Computed values

CsRbCeF6 in P-31c, trigonal
functional: r²SCAN
energy above hull: 58 meV/atom
cohesive energy: 4.75 eV/atom
density: 3.53 g/cm³